Simulation summary

Formula & Space group & Method & Energy of mixing from RuB and FeB in the P-6m2 structure [meV/atom] \\
\hline
FeRu2B3 & R32 & RPA@r2SCAN & 21.07 \\